DFT results

r²SCAN on HSE06 geometries run on diamond cubic Si [Fd-3m], Au on Si's site next to interstitial F, charge 0, spin 1, about Cs symmetry, nucleus: Si with 4 Si at 2.35 to 2.37 Å, 3.83 Å from the atom with the most spin, mean of 2 alike (remark: the ground state is unsure) finished: Voronoi spin population of the atom = 0.010 electrons
B2GP-PLYP-D3(BJ)//ωB97X-D3(BJ) run on gas-phase dissociative ionization e⁻ + BCl2(NEtMe) → BCl2⁺ + NEtMe + 2 e⁻ (remark: not checked against measurements) finished: 0 K thermochemical threshold energy = 12.62 eV
r²SCAN run on amorphous InGaZnO4 of low density (5.53 g/cm³), O atom (bonded to 1 In and 2 Ga; 2.91 Å from the defect) at interstitial H (charge -1; as H on metal; nearest metals In at 1.8 Å, In at 2.3 Å, Ga at 3.2 Å, Zn at 3.5 Å and Ga at 3.5 Å) (remark: not checked against measurements; a learned potential made the glass; usually not the lowest form at this charge; without the cell's charged background, about 0.2 eV higher per unit of positive charge; with the core hole its sign may differ) finished: initial-state O 1s binding energy relative to the average for oxygen in the defect-free film = 0.26 eV, initial-state oxygen 1s core-electron binding energy minus that of the same atom without the defect = -0.38 eV
r²SCAN+rVV10 run on polar o-phase (Pca21) ZrO2 (001) film with 6 layers of metal ions and vacuum on both sides, polar axis c, at +3% biaxial strain, bare, faces named by its polarization as cut (remark: not checked against measurements; the film left that phase as it relaxed, and what it became depends on the search) finished: mean cation q_Bader (cation layer 1 from the +P face) = 2.58 e, mean cation q_Bader (cation layer 2 from the +P face) = 2.66 e, mean cation q_Bader (cation layer 3 from the +P face) = 2.67 e, mean cation q_Bader (cation layer 4 from the +P face) = 2.67 e, mean cation q_Bader (cation layer 5 from the +P face) = 2.66 e, mean cation q_Bader (cation layer 6 from the +P face) = 2.58 e
PBEsol + Landauer transport run on the fcc Cu(111) / Ir2Si-terminated MnP-type IrSi(101) junction, listed from the bottom up, matched at 10:2 surface cells, strained by up to 2.2%, each crystal's close-packed rows turned from the last one's by 7° (remark: the same calculation in r2SCAN missed its lab check on sharp joins of pure metals; an idealized interface) finished: area-specific resistance = 3.40 fΩ m², mean electron reflectance for upward incidence from the lower Cu = 83.3 %, R̄ (incident from the upper IrSi) = 43.6 %, area-normalized Landauer conductance = 0.1866 ×10¹⁵ S/m²
rev-vdW-DF2 run on elementary step TiCl4* + AlCl2* → AlCl3* + TiCl3* on Al-terminated Al3Ti(110) finished: breaking Ti-Cl bond distance at the TS = 3.44 Å, d(Cl–Al) at the transition state for the incipient bond = 2.31 Å, imaginary frequency of the transition state (magnitude, rigid slab) = 19 1/cm, net adsorbate charge at the transition state from Bader analysis = -2.24 e, zero-point energy correction to the forward activation energy = -0.01 eV
r²SCAN+rVV10 run on short-circuited TiN(111)/Pca2_1-Hf0.5Zr0.5O2(001)/TiN(111) heterostructure with each electrode terminated by its Ti plane, 8 cation planes thick, ordered alloy, rock-salt TiN strained to fit the film, abrupt single-domain model, polarization counted from cubic fluorite, with 1/6 O added for each outermost cation at its top interface, polarized toward the top interface (remark: not checked against measurements; sensitive to spin; the reference film became distorted at an interface) finished: change in electron barrier height at the top interface relative to the stoichiometric interface = 0.33 eV
transition-state theory on r²SCAN+rVV10 run on amorphous Al2O3 with 7.2 OH/nm², reaction MoOCl4 → MoOCl3* + Cl*, 1.11 nm² cell, gas at 10 Pa (remark: this method missed its lab check on sticking probabilities; includes a surface proton's move; one patch of a glass that a learned potential made; the saddle may be that of another motion; the slab has a lower form; with estimated vibrations) finished: base-10 logarithm of the Arrhenius A factor for reaction from the adsorbed precursor state in s⁻¹ at 250 °C = 13.1, log10 of the first-order rate constant for reaction of the adsorbed species, in s⁻¹, at 250 °C = 1.2
PW6B95-D3(BJ)//ωB97X-D3(BJ) run on reactant complex of the gas-phase reaction CoCp(CO)2 + Si(OH)4 → Co(OSi(OH)3)(CO)2 + CpH, singlet; second reactant: a molecular model of a silanol, in a model with no Si-H; surface modeled: silica (remark: not checked against measurements) finished: enthalpy minus the summed enthalpies of the isolated reactants, all at 298 K = -27.7 kJ/mol
r²SCAN+rVV10 run on polar o-phase (Pca21) Hf0.5Zr0.5O2 (010) film with 4 layers of metal ions and vacuum on both sides, polar axis c, Hf and Zr in alternate planes, bare (remark: not checked against measurements) finished: surface energy (mean of both faces) = 2.18 J/m², energy with respect to the bulk monoclinic (P21/c) phase = 943.2 meV per cation, total energy of the corresponding bulk phase relative to the bulk m-phase (P21/c) = 38.7 meV per cation, abs. face-to-face vacuum-level offset = 0.00 eV
HSE06 ΔSCF run on SiO2/Si0.25Ge0.75(001) with the substrate at its relaxed lattice constant, O atom (bonded to 2 Si at 1.62 Å with an angle of 158°; 5.4 Å into the amorphous SiO2 from the interface) in a stack (remark: atoms' shifts narrowly missed their lab check; one small model of the interface; the alloy is an ordered stand-in) finished: O 1s CLS vs. mean BE inside a-SiO2 = 0.17 eV
HSE run on c-BN, Zn on B's site, in its lowest form at each charge (remark: not checked against measurements) finished: change in charged-state formation energy at E_F = VBM, q = -1, hydrostatic ΔV/V = -1.5% = 381 meV, change in charged-state formation energy at E_F = VBM, q = -1, hydrostatic ΔV/V = +1.5% = -372 meV, formation energy relative to the unstrained crystal at -2% biaxial strain in the (001) plane, most stable orientation, defect charge -1, Fermi energy at the valence band edge = 678 meV, formation energy relative to the unstrained crystal at +2% biaxial strain in the (001) plane, most stable orientation, defect charge -1, Fermi energy at the valence band edge = -962 meV, change in defect formation energy at -1% strain under uniaxial stress along [110] for charge state -1, most favorable orientation, Fermi level at the VBM = 143 meV, change in defect formation energy at +1% strain under uniaxial stress along [110] for charge state -1, most favorable orientation, Fermi level at the VBM = -245 meV
r²SCAN+rVV10 run on CpH adsorbed on α-cristobalite SiO2(101) with 4.9 single silanols per nm², coverage 0.61 per nm², intact finished: deformation energy of the surface = 0.06 eV, energy cost of distorting the adsorbate from its free geometry to its adsorbed geometry = 0.00 eV, interaction energy between the deformed adsorbate and the deformed surface = -0.61 eV, dispersion component of the adsorption energy from the nonlocal correlation functional = -0.23 eV
ωB97M-V/C-PCM//B3LYP-D4 run on the aqueous cleavage of the Si-O bond of Si(OSiH3)2F-OSiH3 (a cluster model of SiO2) by H2F3⁻, 3 further explicit waters, etchant at 1 mol/L, an alternative to the lowest path found, associative path (remark: this method missed its lab check) finished: maximum Gibbs energy rise from the reactants or any minimum to a later transition state at 25 °C = 58.8 kJ/mol
B3LYP-D4/C-PCM run on first transition state for cleavage of the Si-N bond in the silicon nitride cluster model Si(NH2)2(OH)-N(SiH3)2 by aqueous OH⁻, 3 further explicit waters, etchant at 1 mol/L, associative path; at this point: Si-O forms finished: Si–N distance to the leaving group = 1.779 Å, absolute value of the imaginary frequency = 153 1/cm, r(Si–O, forming) = 2.458 Å, bond angle between the attacking and departing groups = 175 °
binary-encounter-Bethe (BEB) theory on Hartree-Fock orbitals with an ωB97M-V threshold run on gaseous HfF2, name: hafnium difluoride (remark: not checked against measurements; Hartree-Fock's electronic state may differ from DFT's; the spin-orbit correction may lower a closed shell slightly too much) finished: total ionisation cross section σ_ion for 70 eV electrons = 6.13 Å², total ionisation cross section σ_ion for 100 eV electrons = 6.13 Å², total ionisation cross section σ_ion for 200 eV electrons = 5.19 Å², total ionisation cross section σ_ion for 500 eV electrons = 3.26 Å², total ionisation cross section σ_ion for 1000 eV electrons = 2.04 Å²
r²SCAN+rVV10 run on amorphous Si2N2O, one H2 molecule, at one cell's lowest site, centred 3.18 Å from the nearest atom of the undisturbed glass, closest contact H to O 2.82 Å, at rest (remark: a learned potential made the glass) finished: highest harmonic frequency of the guest (host atoms fixed) = 4320 1/cm, 2nd largest harmonic wavenumber of the guest species with the host immobilized = 310 1/cm, harmonic wavenumber ν̃ of the 3rd highest guest mode in a rigid glass matrix = 200 1/cm, 4th largest harmonic wavenumber of the guest species with the host immobilized = 190 1/cm, 5th largest harmonic wavenumber of the guest species with the host immobilized = 160 1/cm
harmonic transition-state theory on r²SCAN+rVV10//rev-vdW-DF2 run on elementary step HF* → F* + H* on the Ni-terminated (100) surface of δ-phase Ni2Si in the b < a < c axis setting (remark: the same calculation in rev-vdW-DF2 missed its lab check on barriers) finished: log10 k_f(200 °C) in s⁻¹ = 7.7, log10 k_f(300 °C) in s⁻¹ = 8.5, log10 k_f(400 °C) in s⁻¹ = 9.0, log10 of the reverse reaction rate per site in s⁻¹ at unit coverages and 300 °C = 1.3, log₁₀ of the surface reaction probability per collision from the gas phase at 300 °C = -2.5
RPBE//rev-vdW-DF2 run on loss of one H atom from adsorbed CHCH2OH to the Co(0001) surface, leaving CCH2OH* and H* (remark: not checked against measurements) finished: reaction energy E_rxn, non-interacting separate adsorbates = -0.47 eV
r²SCAN run on a-InGaZnO (In:Ga:Zn = 5:1:6), In atom (neighbours O at 2.09, 2.14, 2.19, 2.22, 2.23 and 2.25 Å; nearest metal Zn at 3.00 Å; 5.55 Å from the defect) at an O vacancy (charge +1; the missing O was bonded to 2 In and 2 Zn; nearest metals Zn at 2.0 Å, In at 2.0 Å, In at 2.1 Å, Zn at 2.2 Å and Zn at 3.1 Å) (remark: a learned potential made the glass; it may ionize in a larger cell; this form is never the stable one in HSE06) finished: s-channel spin population in the atom's projector augmented-wave sphere = 0.002 electrons, l = 1 projected spin population in the atom's PAW augmentation sphere = 0.001 electrons, d spin density integrated over the atom's PAW sphere = 0.000 electrons
RPBE//r²SCAN+rVV10 run on Nb(110) with its terrace covered by 0.8 Cl per nm², etch step *NbCl2 + *Cl → NbCl3(g) (the Nb is an adatom, and takes Cl from the terrace), 1.23 nm² cell (remark: not checked against measurements; the open-shell product is less sure) finished: ΔE_r for forming the separated products = 3.84 eV, E_des(product) = 3.38 eV, desorption energy of the gaseous product from its lowest adsorbed form found = 3.37 eV
RPBE//r²SCAN+rVV10 run on Ru(0001) with an adatom, reaction Ru(HCOO)2* + HCOOH(g) → Ru(HCOO)3* + 0.5 H2(g) at the added Ru atom (originally bonded to 3 Ru), 1.57 nm² cell (remark: not checked against measurements; a state may be metastable; its electronic state is in doubt) finished: reaction energy ΔE for taking up the ligand = 0.07 eV
GGA-PBEsol run on rutile TiO2 with 1 Al for Ti and 1 interstitial H in 8 formula units, lowest arrangement found, (001) film at -2% biaxial strain, space group P1 (remark: not checked against measurements) finished: energy of the strained cell relative to the stress-free cell = 25.8 meV per formula unit, average in-plane normal stress (positive in tension) = -6.9 GPa
LDA run on monoclinic (P21/c) Hf0.5Zr0.5O2 with Y on 12.5% of the cation sites and compensating vacancies on 3.12% of the O sites, stress-free, one quasi-random Hf14Zr14Y4O62 cell (remark: not checked against measurements) finished: tr(ε_∞)/3 = 4.97
ωB97M-V//ωB97X-D3(BJ) run on gas-phase dissociation SiH2MeCl → SiH2Me + Cl (remark: not checked against measurements) finished: bond dissociation energy D_0 = 4.87 eV
ωB97X-D3(BJ) run on gas-phase reaction Hf(N(CH3)2)4 + Si(NH2)4 → Hf(NHSi(NH2)3)(N(CH3)2)3 + HN(CH3)2, second reactant: a molecular model of an amino group; surface modeled: silicon nitride (remark: another of the model's groups binds in the highest saddle, which may lie too low) finished: activation entropy ΔS‡ at 298 K and 1 bar for the singlet pathway from isolated reactants = -218.3 J/(mol K), ZPE contribution to ΔH‡ relative to the separated reactants on the singlet surface = 1.2 kJ/mol
RPBE//rev-vdW-DF2 run on atomic O adsorbate/Ni(111) system (remark: the same calculation in rev-vdW-DF2 missed its lab check) finished: formation energy (reference species: H2O(g), H2(g)) = 0.36 eV
HSE06 on r²SCAN+rVV10 geometries run on layered hexagonal (held flat) GaN with Lu on 16.7% of the cation sites, clamped to the wurtzite phase's (0001) plane at +1% biaxial strain, one quasi-random Ga40Lu8N48 cell (remark: not checked against measurements) finished: energy of the highest occupied state measured from the wurtzite film's, with the anions as the common reference = 0.57 eV, lowest unoccupied eigenvalue with the wurtzite film's set to zero (anion alignment) = 0.22 eV
ωB97M-V//ωB97X-D3(BJ) run on gaseous Si(nBu)F2, name: butyldifluorosilicon (remark: not checked against measurements) finished: IE_v = 8.33 eV, adiabatic ionization energy = 6.84 eV, vertical electron affinity (VEA) = 1.00 eV, anion vertical electron detachment energy (VEDE) = 2.27 eV
r²SCAN+rVV10 run on short-circuited WN(0001)/Pca2_1-HfO2(111)/WN(0001) heterostructure with each electrode terminated by its N plane, 6 cation planes thick, NiAs-type WN strained to fit the film, abrupt single-domain model, polarization counted from cubic fluorite (remark: this method missed its lab check; the electrode is strained by up to 5.0%; an electrode reconstructed; includes any change in the interface's bonding) finished: electron barrier with polarization pointing away from the electrode minus that with it pointing toward the electrode = -0.86 eV, thick-film-scaled change in the interfacial barrier E_C − E_F on ferroelectric switching (P away from minus toward the electrode) = -0.66 eV, screening length λ_eff = -0.092 Å
ωB97M-V/SMD//B3LYP-D4 run on first transition state in the aqueous cleavage of the Si-N bond of Si(NHSiH3)(NH2)2-NHSiH3 (a cluster model of silicon nitride) by water, 3 further explicit waters, in pure water, associative path; at this point: Si-O forms finished: Si-N WBO (bond to leaving group) = 0.74, IAO partial charge of the central Si = 1.74 e, charge of the departing N atom in the intrinsic atomic orbital basis = -1.19 e, bond order (Wiberg) of the nascent Si–O bond = 0.14
r²SCAN on HSE06 geometries run on polar orthorhombic HfO2 [Pca21, orthorhombic], Hf vacancy (VHf), charge -1, spin 1/2, about C1 symmetry, nucleus: Hf with 7 O at 2.08 to 2.29 Å, 2.97 Å from the atom with the most spin (remark: the state is in doubt; the electron may be partly the host's own) finished: Voronoi spin population of the atom = 0.008 electrons